Computed values

Q: What does r²SCAN give for MnP-type FeP [Pnma]?
A: The states at the Fermi level is 0.10 per eV per atom.